Simulation summary

compound  symmetry  system  method  remark  result
tetragonal TaP  I4_1md  (001)-plane biaxial strain: +1.6%  r2SCAN+SOC  -  volume 16.0 Å³/atom
tetragonal Ba3HgN2O  P4/mmm  -  r²SCAN  doubtful  hole effective mass m_h* harmonically averaged over directions 0.571 mₑ
trigonal TiHf3Mo2C3  P3m1  -  r²SCAN  -  density ρ 10.42 g/cm^3; avg. NN distance r_NN 2.192 angstrom; lattice parameter a 3.150 angstrom; unit-cell edge length c 15.05 angstrom; avg. NN distance at the Hf site (3 neighbors) 2.247 angstrom
orthorhombic AgYAl4  Immm  at the lattice parameters of MgYAl4  LDA (VWN)  -  computed bandgap energy 0.00 eV